We ran DFT (PBE) on β1-trinickel silicide (remark: doubtful) and found that its density of states within about 0.2 eV of the Fermi energy is 0.462 states/eV per atom.

When the (10-10) surface of HfTi2N3 (space group P-3m1) (7.9 Å film) is calculated with DFT (PBEsol), the density of states within about 0.2 eV of the Fermi energy is 0.505 states/eV per atom.

We ran DFT (PBE) on the Heusler TiCo2Sn(110) surface (space group Fm-3m, cubic) (film 6.5 angstroms in thickness) and found that its density of states within about 0.2 eV of the Fermi energy is 0.648 states/eV per atom, its degree of spin polarisation around EF is 2.37 % and its highest spin moment of any atom is 0.491 Bohr magnetons.

We ran r2SCAN meta-GGA on the (11-20) surface of CoNiGeSi3 (space group R3m) (7.6 Å film) and found that its density of states within about 0.2 eV of the Fermi energy is 0.406 states/eV per atom.

We ran DFT (PBEsol) on the Ge1 Sb2 Se2 Te2(10-11) surface (space group R-3m, rhombohedral) (film 3.5 angstroms in thickness) and found that its density of states within about 0.2 eV of the Fermi energy is 0.450 states/eV per atom.

We ran DFT (PBEsol) on the (110) surface of LiNiAl2 (space group Fm-3m) (8.3 Å film) and found that its density of states within about 0.2 eV of the Fermi energy is 0.390 states/eV per atom.

We ran DFT (PBE) on MgAg3 (space group I4/mmm) and found that its density of states within about 0.2 eV of the Fermi energy is 0.284 states/eV per atom and its Fermi-surface average of vF is 12.90 10⁵ m/s.

When PdSe (space group P63/mmc) is calculated with DFT (PBEsol), the density of states within about 0.2 eV of the Fermi energy is 0.459 states/eV per atom and the Fermi-surface average of vF is 4.867 10⁵ m/s.

We ran WC on the hcp iridium(10-10) surface (space group P63/mmc, hexagonal) (film 7.1 angstroms in thickness) and found that its density of states within about 0.2 eV of the Fermi energy is 1.424 states/eV per atom.

We ran DFT (PBE) on a (10-10)-oriented surface of Co-Mn compound CoMn (space group R-3m, rhombohedral) (film 5.6 angstroms in thickness) (remark: doubtful) and found that its density of states within about 0.2 eV of the Fermi energy is 1.999 states/eV per atom.

When a (111)-oriented surface of Rh-Al compound RhAl3 (space group Pm-3m, cubic) (film 4.4 angstroms in thickness) is calculated with DFT-LDA, the density of states within about 0.2 eV of the Fermi energy is 0.356 states/eV per atom.

We ran r2SCAN meta-GGA on a (11-20)-oriented surface of Ru-Pt compound RuPt (space group P-6m2, hexagonal) (film 8.2 angstroms in thickness) and found that its density of states within about 0.2 eV of the Fermi energy is 1.354 states/eV per atom.

When ordered Hf0.5Ti0.5C (space group P4/mmm, tetragonal) is calculated with DFT (PBE), the density of states within about 0.2 eV of the Fermi energy is 0.144 states/eV per atom.

When a (100)-oriented surface of titanium cobalt nickel silicide Ti2CoNiSi2 (space group Pmn21, orthorhombic) (film 7.3 angstroms in thickness) is calculated with PW91, the density of states within about 0.2 eV of the Fermi energy is 1.061 states/eV per atom.

We ran DFT (PBEsol) on the (111) surface of NaTl-type LiCd (space group Fd-3m) (15.3 Å film) and found that its density of states within about 0.2 eV of the Fermi energy is 0.464 states/eV per atom.

We ran WC on B2 TmZn and found that its density of states within about 0.2 eV of the Fermi energy is 3.562 states/eV per atom, its Fermi-surface average of vF is 0.879 10⁵ m/s, its degree of spin polarisation around EF is -84.94 % and its highest spin moment of any atom is 1.325 Bohr magnetons.

We ran DFT (PBEsol) on Ge3 Pb1 Si2 (space group P3m1, trigonal) and found that its density of states within about 0.2 eV of the Fermi energy is 0.149 states/eV per atom.

When a (10-10)-oriented surface of cobalt aluminum silicide Co2AlSi2 (space group P-3m1, trigonal) (film 10.2 angstroms in thickness) is calculated with DFT (PBEsol), the density of states within about 0.2 eV of the Fermi energy is 0.510 states/eV per atom.

We ran DFT (PBE) on the C1 N1 Ti2(10-10) surface (space group R-3m, rhombohedral) (film 4.3 angstroms in thickness) and found that its density of states within about 0.2 eV of the Fermi energy is 0.551 states/eV per atom.

When the (11-20) surface of Si3C (space group R3m) (9.9 Å film) is calculated with DFT (PBEsol), the density of states within about 0.2 eV of the Fermi energy is 0.306 states/eV per atom.

When a (11-20)-oriented surface of Mo-Ru compound MoRu (space group P-6m2, hexagonal) (film 5.5 angstroms in thickness) is calculated with optB88-vdW, the density of states within about 0.2 eV of the Fermi energy is 1.123 states/eV per atom.

We ran rSCAN on a (110)-oriented surface of Cu-Al compound CuAl4 (space group Immm, orthorhombic) (film 9.0 angstroms in thickness) and found that its density of states within about 0.2 eV of the Fermi energy is 0.375 states/eV per atom.

We ran DFT (PBE) on a (010)-oriented film of CoTe2 (cobalt ditelluride) (approximately 9 Å thick) and found that its density of states within about 0.2 eV of the Fermi energy is 0.755 states/eV per atom, its degree of spin polarisation around EF is -3.21 % and its highest spin moment of any atom is 0.065 Bohr magnetons.

We ran r2SCAN meta-GGA on a (111)-oriented film of TiH2 (titanium dihydride) (approximately 8 Å thick) and found that its density of states within about 0.2 eV of the Fermi energy is 0.640 states/eV per atom.